## wurtzite ZnO with Ce on 2.08% of the cation sites and compensating vacancies on 2.08% of the cation sites, stress-free, one quasi-random Zn46CeO48 cell, single domain
DFT (PBEsol) results
remark: the same calculation in r2SCAN+rVV10 missed its lab check
piezo coefficient d33: 11.5 pm/V
piezo coefficient d31: -5.6 pm/V
piezo coefficient d15: -12.1 pm/V
effective d33,f of a film clamped by its substrate, along c: 6.20 pm/V

## Pca2₁ HfO2 with Al on 12.5% and Mo on 6.25% of the cation sites, stress-free, one Hf26Al4Mo2O64 SQS, monodomain, 1 = long axis, 3 = polarization direction with fluorite as the nonpolar reference
DFT (PBEsol) results
remark: not checked against measurements; uncertain, as one strain is very soft
piezo coefficient d33: -2.9 pm/V
piezo coefficient d31: -11.8 pm/V
piezo coefficient d32: -2.4 pm/V
piezo coefficient d15: -13.8 pm/V
piezo coefficient d24: 8.1 pm/V